Simulation summary

## NbSi2 [P6222], Zn migration by the vacancy mechanism, on Si's site, paired with a vacancy of Si
r2SCAN results
Bader atomic charge of zinc in the transition-state configuration: -0.12 e
magnetic moment of Zn at the transition state: 0 μ_B
transition-state relaxation volume: 4.0 Å^3
d_min(Zn-Si) at the TS: 2.47 angstrom
d_min(Zn-Nb) at the TS: 2.64 angstrom

## otherwise H-saturated Si(110), reaction BCl3(g) → BCl2* + Cl* (dissociative adsorption) at two top atoms that face each other across a trough (bare Si and bare Si), surface supercell of 1.25 nm²
r²SCAN+rVV10 results
remark: not checked against measurements
product energy referenced to the separated reactants: -2.32 eV

## AlN(0001) with OH (θ = 3/4) and H₂O (θ = 1/4) coadsorbed on separate top-layer Al atoms, C atom (in C2H3O2; bonded to 3 H and C) of reacted acetic acid (split into C2H3O2 (on Al) and H (on O)), surface coverage 1.00 nm⁻²
HSE06 ΔSCF on r²SCAN+rVV10 geometries results
remark: its lab check passed, but had no case like this; the slab has an unscreened polarization field; the surface is metastable, as it has a lower form; the slab's own field lowers the top's lines by roughly 0.55 eV against the substrate's; other products may be lower
E_B(C 1s) (adsorbate-free surface E_vac = 0, calibrated to one experimental line): 290.12 eV

## TiF4 adsorbed on Al-terminated γ-TiAl(110) precovered with 8.8 CH3 per nm², A = 1.37 nm²
r²SCAN+rVV10//rev-vdW-DF2 results
remark: the same calculation in rev-vdW-DF2 missed its lab check on clean surfaces; the surface itself rearranges; the layer rearranges into a higher form than its reference, and a lower one may exist; the layer has a lower arrangement that the search missed; the search may have missed a lower arrangement of the layer; may include a further rebuilding of the surface; the layer is metastable; the slab's lower magnetic state isn't used
chemisorption or physisorption energy (negative if bound): -2.44 eV
ΔΔE_ads vs. clean surface (positive = weaker binding): 0.46 eV

## HCOOH(ads) → CHOH(ads) + O(ads) on Mo(321) at a C₆H₆ precoverage of 1.2 nm⁻², A = 1.67 nm²
optB88-vdW//rev-vdW-DF2 results
remark: the same calculation in rev-vdW-DF2 missed its lab check on clean surfaces' barriers; any barrier to entering the layer is left out
apparent activation energy relative to the gas-phase reactant: -1.35 eV

## amorphous In-Ga-O with In:Ga = 1:2, O atom (neighbours Ga at 1.87 Å (which has 4 O), Ga at 1.91 Å (4 O), Ga at 1.93 Å (4 O)), quenched sample no. 2, free of defects, convolved with a 1 eV broadening function, energies calibrated on the observed peak of ZnO
r²SCAN with half a core hole results
remark: not checked against measurements; a learned potential made the glass
maximum cross-section σ_max of the 1st of 2 O K-edge absorption peaks: 1.49 Mb
peak absorption cross section at the oxygen K edge (2nd peak out of 2): 1.15 Mb

## WO3 [P21/c], vanadium (V, which isn't a vacancy) on W's site
r2SCAN results
remark: this charge state isn't settled
Bader charge of the V atom in charge state +3: 2.33 e
Bader charge of the V atom in charge state +2: 2.34 e
Bader charge of the V atom in charge state -1: 2.38 e

## hydrogen interstitial (H_i) in amorphous In-Si oxide with In:Si = 5:1, site-averaged value
r2SCAN results
remark: a learned potential made the glass; not checked against measurements; the RPA puts such levels lower in energy; some of its traps are shallow in r2SCAN, and may ionise in a larger cell
transition level ε(1+/1-) measured down from the CBM: -0.88 eV
trap depth below E_C of the (+1/-1) level, after any downhill migration hop in each charge state: -0.96 eV

## adsorbate-free anatase TiO₂(101), ordered monolayer of the carboxylic acid C7H5F9O2 (R-COOH → RCOO* + H*, R = 1H,1H,2H,2H-perfluorohexyl, H* on a surface anion), areal density 3.45 nm⁻², 2-molecule supercell
BEEF-vdW on rev-vdW-DF2 geometries results
remark: this kind of calculation missed its lab check; such changes were mostly too negative
coating-induced work function change Δφ from the vacuum level shift under flat-band conditions: 0.72 eV

## (110)-oriented SrTiO₃/CaTiO₃ perovskite superlattice, repeating sequence of 2 then 2 cation planes, unstressed cell
HSE06 on r²SCAN+rVV10 geometries results
remark: not checked against measurements
energy of formation from the perovskites, 0.5 SrTiO₃ + 0.5 CaTiO₃: 58.9 meV per formula unit

## HfZrO₄ [Pc], oxygen vacancy defect neighboring yttrium substituting for hafnium, polar orthorhombic phase, Hf and Zr in alternate (001) planes, charge 0, spin 1/2, on the O site with 2 Hf and 1 Zr at a mean 2.11 Å, about C1 symmetry, nucleus: Zr with 7 O at 2.04 to 2.28 Å, 3.54 Å from the atom with the most spin
HSE06 results
remark: the isotropic part is numerically unsure by about 3 MHz; the isotropic part lacks core polarization
⁹¹Zr isotropic hyperfine coupling constant: -12.9 MHz

## TiAlN₂ [I4₁/amd], one B atom captured by the Ti monovacancy, 3-fold N-coordinated B, single Al-on-Ti antisite, vacancy formation counted, reference B₂H₆ minus H₂ for B, pure Ti for the removed atom
r²SCAN+rVV10 on rescaled r²SCAN geometries results
remark: not checked against measurements
solution energy E_sol excluding zero-point energy: 4.13 eV
energy of solution corrected for zero-point vibrations using r2SCAN frequencies: 3.84 eV

## Al [Fm-3m], pair of substitutional tantalum (replacing aluminum) and interstitial oxygen atoms, supercell of 108 sites, pair distance 3.49 Å, 2 shared host neighbours, O with 4 neighbouring Al
RPBE on rescaled r²SCAN geometries results
remark: not checked against measurements; the interaction reaches far, so further shells and periodic images may matter; may not be converged with the k-mesh
E_bind (> 0 attractive, < 0 repulsive): -0.038 eV

## an O vacancy near the interface of HfO2 on Ge(001), 0.4 Å into the amorphous HfO2 from interface 1, the upper (001) face of Ge against HfO2, at a site bonded to 2 Ge + 1 Hf
HSE06 results
remark: one site in one model
net spin magnetic moment in charge state -1: 1 μ_B
shortest Ge-Ge distance across the vacancy in charge state -1: 3.28 angstrom
maximum on-site spin moment from Hirshfeld partitioning, on Ge, charge state -1: 0.26 μ_B

## NH₂- and NH-terminated a-Si₃N₄ (rearranged structure), one impact of a neutral 25 eV He atom, incident along the normal, aimed at a point 0.1 Å from the highest Si atom, on a line that passes 0.60 Å from H 0.7 Å above the top and 0.66 Å from N at the top, slab at 0 K
r²SCAN molecular dynamics results
remark: one trajectory, not a mean; a learned potential made the glass
final kinetic energy of the remaining atoms after 257 fs: 3.84 eV
rise in the system's potential energy when the run ends at 257 fs: 4.39 eV
energy extracted by the damping forces emulating the rest of the solid over the whole 257 fs run: 1.97 eV

## GaAs [F-43m], ordered Sb-for-As substitution (1 per 8 As sites), F-43m Ga₈As₇Sb cell, zero net charge, [111] tensile loading, transverse and shear stresses relaxed
r2SCAN results
true tensile stress at 15% strain: 12.2 GPa
true tensile stress at 16.2% strain: 12.1 GPa
true tensile stress at 17.5% strain: 11.7 GPa

## amorphous In-Zn-O with In:Zn = 1:2, O atom (bonded to 2 In and 2 Zn; 3.93 Å from the defect) at an O vacancy holding one H (charge +1; as H on metal; the missing O was bonded to 1 In and 3 Zn; nearest metals Zn at 1.9 Å, Zn at 2.0 Å, In at 2.3 Å, Zn at 2.6 Å and Zn at 3.4 Å)
HSE06 on r²SCAN geometries results
remark: such values missed their lab check; a learned potential made the glass
C_Q(¹⁷O): 2.76 MHz

## dissociation of adsorbed CHCCHCHO into adsorbed CHCHCCH and O on Rh(100)
harmonic transition-state theory on optB88-vdW//rev-vdW-DF2 results
remark: the same calculation in rev-vdW-DF2 missed its lab check on barriers
base-10 logarithm of the forward reaction rate constant in s⁻¹ at 200 °C: 2.2
base-10 logarithm of the forward reaction rate constant in s⁻¹ at 300 °C: 4.1
base-10 logarithm of the forward reaction rate constant in s⁻¹ at 400 °C: 5.5
lg(k_rev/s⁻¹) at 300 °C, site-normalised, unit coverages: 2.4

## amorphous In-Ga-O with In:Ga = 2:1, O atom (neighbours Ga at 1.91 Å (which has 4 O), Ga at 1.92 Å (4 O), In at 2.24 Å (6 O), In at 2.26 Å (6 O)), quenched sample no. 1, free of defects, convolved with a 1 eV broadening function, energies calibrated on the observed peak of ZnO
r²SCAN with a full core hole results
remark: such values missed their lab check; a learned potential made the glass
oxygen K-edge XAS onset (0.25 Mb cross-section threshold): 532.88 eV
O K-edge XAS intensity-weighted average energy (IWAE, 528–548 eV): 538.57 eV
energy of the 1st of 3 peaks in the oxygen K-edge X-ray absorption spectrum: 534.4 eV
O K-edge XAS peak position (peak 2 of 3): 536.7 eV
energy of the 3rd of 3 peaks in the O K-edge XAS spectrum: 545.8 eV

## CuAl₂ [I4/mcm], random substitution of aluminum by silicon, 18% of Al sites, equivalent to 11.9 per 100 total lattice sites
r²SCAN on PBEsol geometries results
approximate percentage of the projected density of states at E_F on Cu atoms: 53 %
approximate percentage of the projected density of states at E_F on Al atoms: 36 %
approximate percentage of the projected density of states at E_F on Si atoms: 11 %

## clean Ru(0001) surface, O atom (bonded to C and Si, and to Ru of the surface; one of 2 alike) of intact adsorbed (3-aminopropyl)triethoxysilane, surface coverage 0.63 nm⁻²
r²SCAN on r²SCAN+rVV10 geometries results
Q_Bader of O (ground state): -1.37 e
Bader atomic charge q(O) in the core-hole final state, hole charge counted: -0.82 e
ΔN_Bader of the adsorbate (core-hole state minus ground state, overestimates charge transfer): 0.41
peak-to-peak variation of the initial-state oxygen 1s shift among like atoms: 0.07 eV

## amorphous Ga-Zn oxide (Ga:Zn = 2:1), O atom (neighbours Ga at 1.82 Å (which has 4 O), Ga at 1.92 Å (5 O), Ga at 1.94 Å (4 O); 2.7 Å from the defect) at an O vacancy (charge 0; the missing O was bonded to 2 Ga and 1 Zn; nearest metals Zn at 1.5 Å, Ga at 1.6 Å, Ga at 1.8 Å, Ga at 3.1 Å and Ga at 3.3 Å)
LAK ΔSCF on r²SCAN geometries results
remark: not checked against measurements; a learned potential made the glass
O 1s chemical shift in binding energy, referenced to the average of all O sites in the defect-free film: -0.06 eV

## amorphous Ga-Zn-O with Ga:Zn = 1:1, O atom (neighbours Ga at 1.81 Å (which has 4 O), Zn at 1.98 Å (4 O), Zn at 2.01 Å (4 O); 3.98 Å from the defect) at interstitial H (charge -1; as H on metal; nearest metals Zn at 1.6 Å, Zn at 2.0 Å, Zn at 3.2 Å, Ga at 3.2 Å and Zn at 3.5 Å)
HSE06 on r²SCAN geometries results
remark: such values missed their lab check; a learned potential made the glass; usually not the lowest form at this charge; the sign means little, as η is near 1
C_Q(¹⁷O): -5.69 MHz
electric-field-gradient (EFG) asymmetry η: 0.93

## SiO₂(101) (α-cristobalite, 4.9 single silanols/nm²), reaction O-SiH3* + AcOH → O-SiH2(OAc)* + H2 (co-reactant's ligand exchange; following O-H* + SiH3(NiPr2) → O-SiH3* + HNiPr2; the grafted Si is bonded to one O of the surface), simulation cell of area 1.63 nm²
transition-state theory on r²SCAN+rVV10 results
remark: this method missed its lab check on barriers
log10 k for the surface reaction of the adsorbed reactant (k in s⁻¹, 300 °C): 2.9
log10 k for the surface reaction of the adsorbed reactant (k in s⁻¹, 400 °C): 4.1

## aqueous-phase reaction of HF, with H₃O⁺, on Ge(OH)₃-F that breaks its Ge-F bond, 3 additional explicit water molecules, 1 M preassociated etchant, associative pathway
r²SCAN-D4/SMD//B3LYP-D4 results
remark: this method missed its lab check
Gibbs free energy of association of the separated reactants into the reactant complex at 25 °C: 17.1 kJ/mol
Gibbs free energy of the first transition state (Ge-F bond formation and H transfer) relative to the separated reactants at 25 °C: 32.0 kJ/mol
free energy of the adduct intermediate relative to the isolated reactants at 25 °C: 2.4 kJ/mol
ΔG(TS2, Ge–F cleavage + H transfer) vs. separated reactants at 25 °C: 28.3 kJ/mol
Gibbs free energy of the product complex relative to the separated reactants at 25 °C: 18.6 kJ/mol

## alpha-Al₂O₃ [R-3c], molybdenum at an interstitial site, net magnetization 1 μB (q = +5), 2 μB (q = +4)
HISS results
remark: the same atoms are lower as another defect; an unsure charge correction
configuration coordinate displacement ΔQ for the +5/+4 transition: 1.02 amu^½ Å
largest single-atom relaxation between charge states +5 and +4: 0.09 angstrom

## amorphous indium gallium zinc oxide with an atomic ratio of In:Ga:Zn = 3:2:1, In atom (neighbours O at 2.12, 2.13, 2.15, 2.19, 2.36 and 2.53 Å; nearest metal In at 3.02 Å; 4.49 Å from the defect) at an O vacancy with one H 3.1 Å away (charge 0; as H on metal; the missing O was bonded to 2 In and 2 Ga; the metals nearest to the vacant site are Zn at 2.2 Å, In at 2.2 Å, In at 2.3 Å, In at 2.5 Å and Ga at 3.6 Å)
HSE06 on r²SCAN geometries results
remark: a learned potential made the glass; it may ionize in a larger cell; this form is never the stable one in HSE06
l = 0 component of the spin population in the atom's PAW augmentation sphere: 0.005 electrons
p-electron spin moment of the atom within its PAW sphere: 0.001 electrons
d-orbital spin population in the atom's PAW sphere: 0.000 electrons

## ZrO₂ in the polar orthorhombic (Pca2₁) phase with anion-site N (3.12%) and compensating vacancies on 1.56% of the O sites, (111) film, 0% biaxial, Zr₃₂O₆₁N₂ cell, uniform reversal (polar and spacer layers interchange)
PBEsol results
remark: the same calculation in r2SCAN+rVV10 missed its lab check; real films switch at far lower fields
ideal coercive field from the steepest point of the switching energy profile, forward: 8.8 MV/cm
ideal coercive field from the steepest point of the switching energy profile, backward: 5.3 MV/cm

## Cu₂O(111) slab with 2.4 HCl per nm² adsorbed on its originally bare surface, removal of one surface atom as CuCl(g), cell area 1.24 nm²
r²SCAN+rVV10 results
remark: not checked against measurements; a rebuilt layer, which a real surface needn't reach; an upper bound
E_removal (easiest site found, any ligands from the surface): 3.66 eV

## an O vacancy near the interface of amorphous HfO2 on amorphous In2O3, 5.4 Å into the amorphous HfO2 from interface 1, at a site bonded to 2 Hf
HISS results
remark: one site in one model; shallow levels aren't counted; a nearby site is lower; a lower state of another sort isn't counted; a lower structure may be missing
thermodynamically stable charge state for all Fermi levels in the gap of amorphous In₂O₃: 2 e

## the reaction Ti(N(CH3)2)4* → Ti(N(CH3)2)3* + N(CH3)2* on Si-terminated C54-TiSi2(111) precovered with 7.7 CH3 per nm², 1.82 nm² cell
harmonic transition-state theory on RPBE//rev-vdW-DF2 results
remark: the barrier may be too high, as the path starts above the reactants' lowest state; the surface itself rearranges; the layer rearranges into a higher form than its reference, and a lower one may exist; may be too fast, as any rise to the separated fragments isn't counted
log10 of the unblocked reaction probability per gas-surface encounter at 300 °C (no blocking by the layer): -45.8

## adlayer of MeCp on Al-terminated D023-ZrAl3(110), A = 2.45 nm²
rev-vdW-DF2 results
Φ at 1.6 adsorbates per nm²: 3.79 eV
average net Bader charge on each adsorbate at 1.6 nm^-2: -0.80 e
Φ at 2.0 adsorbates per nm²: 3.82 eV
average net Bader charge on each adsorbate at 2.0 nm^-2: -0.81 e
Φ at 2.4 adsorbates per nm²: 3.82 eV
average net Bader charge on each adsorbate at 2.4 nm^-2: -0.80 e